First-principles data

1. Al4RhF15 (R32): DFT-r2SCAN bulk modulus 52 GPa
2. MgRh2Ga (P4/mmm): DFT-r2SCAN bulk modulus 162 GPa
3. YNi2 (P6/mmm): DFT-r2SCAN bulk modulus 112 GPa
4. KGdCuWO6 (P21): DFT-r2SCAN bulk modulus 75 GPa
5. Ta7Se2S (C2/m): r2SCAN+rVV10 bulk modulus 119 GPa
6. ScHfC (Pnma): DFT-r2SCAN bulk modulus 127 GPa
7. LiMn5N6 (C2/m): DFT-r2SCAN bulk modulus 207 GPa
8. Zr2N2Te (P-3m1): DFT-r2SCAN bulk modulus 140 GPa
9. Mg3W2O8(O2) (C2/c): r2SCAN+U bulk modulus 119 GPa
10. Zr5Ga4Si (Cmcm): DFT-r2SCAN bulk modulus 127 GPa
11. Th7Co4Si9 (P-6): DFT-r2SCAN bulk modulus 120 GPa
12. TiMoCo2Si2 (Pmn21): r2SCAN+rVV10 bulk modulus 237 GPa
13. CuGaCl4 (P-42c): r2SCAN+rVV10 bulk modulus 19 GPa
14. Mg3ZnIn8S16 (P-4m2): r2SCAN+rVV10 bulk modulus 76 GPa
15. Al4AsP3 (P63mc): DFT-r2SCAN bulk modulus 86 GPa
16. Co8Ir15Zn9 (P-6m2): DFT-r2SCAN bulk modulus 250 GPa
17. Ba2Gd2W6Si6C3I (P4/mmm): DFT-r2SCAN bulk modulus 96 GPa
18. KLa3GeTe3 (I4132): r2SCAN+rVV10 bulk modulus 43 GPa
19. HfZr7Si10Se2 (Amm2): DFT-r2SCAN bulk modulus 129 GPa
20. Th8Au9In7 (F-43m): DFT-r2SCAN bulk modulus 97 GPa
21. La11Cr4ThN20 (P422): DFT-r2SCAN bulk modulus 143 GPa
22. BiSbO4(OH)2 (P1): r2SCAN+D4 bulk modulus 49 GPa
23. CaYNiTaO6 (P21): r2SCAN+U bulk modulus 172 GPa
24. Pt7Te (I4/mmm): r2SCAN+rVV10 bulk modulus 104 GPa